Simulation summary

Sr6Ge5N2 in Pmmn, #59 / r²SCAN+rVV10 / ratio of the highest to the middle plasma frequency 4.6